DFT results

Formula  Space group  Case  experiment  Functional  Remark  Result
barium sulphide  P63/mmc  +2.4% axial strain along [1-100] at fixed cross-section  unstrained BaS (NaCl type, Fm-3m): band gap 3.81 eV (single crystal, 2 K, indirect, X conduction band to Γ valence band)  GW (G₀W₀@PBEsol)  -  computed band gap 3.69 eV
NbMo2S3Se3  -  two-dimensional crystal  -  DFT-PBE  -  density of states within about 0.2 eV of the Fermi level 0.413 states/eV per atom
PbZnS2  Cm  -  -  PBE0@PBE  -  computed band gap 2.23 eV
RuOS  Pmn21  biaxially strained by +1.6% in the (001) plane  -  HSE06@PBE  -  computed band gap 2.85 eV
ordered In0.8Al0.2As  R3m  under +1.5% shear between [0001] and [1-100]  -  DFT-r2SCAN  -  mean distance to the nearest neighbour 2.581 Å; shortest distance from As to its first shell of neighbours 2.451 Å; longest distance from As to its first shell of neighbours 2.657 Å
cobalt(II) metaphosphate  C2/c  -  -  DFT-PBE  -  mean distance from the Co site to its 4 nearest neighbours 2.054 Å
Ru4C3Si  R3  -  -  PET-OMat-S (machine-learned potential)  -  shear modulus (Hill average) 39.02 GPa; Young's modulus (Hill average) 107.1 GPa; elastic constant C11 242.8 GPa; elastic constant C12 112.9 GPa; elastic constant C13 94.35 GPa; elastic constant C33 184.9 GPa
AlGaO3  R3c  under uniaxial strain of +1% in the [0001] direction  -  MACE-MPA-0+D3(BJ) (machine-learned potential)  -  volume 9.2 Å³ per atom
PbSiAs2  R3m  -  -  PET-OMAD-S (machine-learned potential)  doubtful: it includes the strain energy of another functional's geometry  formation energy 0.10 eV per atom
ordered W0.5Mo0.5N  P3m1  biaxially strained by +2% in the (0001) plane  -  DFT-r2SCAN  doubtful  energy relative to the unstrained cell 18.03 meV/atom
Ge2Y2Te5  P-3m1  -  -  rVV10  -  electron effective mass 0.18 electron masses
CdI2-type tin(IV) selenide  -  under +3% shear between [1-100] and [11-20]  -  PBE+D3  -  energy relative to the unstrained cell 2.788 meV/atom; shear stress 1.107 GPa